Task: estimate the r²SCAN result for an interstitial N2 molecule in amorphous In-Zn oxide (In:Zn = 1:3) (charge 0, as an N2 molecule, with N bonded to no metal, and N bonded to Zn at 2.27 Å) (remark: a learned potential made the glass).
Answer: r(N–N) 1.098 angstrom, largest harmonic vibrational wavenumber with only the defect atoms free to move 2326 1/cm and average Bader charge of those N atoms -0.07 e